FePt3 in Cmmm, +4.5% biaxial strain in the (001) plane, other dimensions held by GGA-PBE => net spin moment 1.06 μB per atom; vs measured: unstrained FePt3 (disordered fcc, Fm-3m): saturation moment per atom = 1 μB (disordered by cold working, low temperature)
Fe2PCl in P4mm, on the lattice of Mn2PCl by r2SCAN meta-GGA => net spin moment 0.00 μB per atom
FeMo3N4 in P2/m, +1.5% uniaxial strain along [010] by RPBE => net spin moment 0.36 μB per atom
MnVO4 in Pmn21, +6.75% shear strain between [100] and [001] by HSE06 hybrid DFT => net spin moment 0.67 μB per atom